Compound, Symmetry, Theory, ΔE_mix vs. R3m MgHgS₂ and R3m MgHgSe₂ [meV/atom], mh* (harmonic average over directions) [m_e]
Hg₃Mg₃S₅Se, "Cm, no. 8", PBE, 7.641, 0.266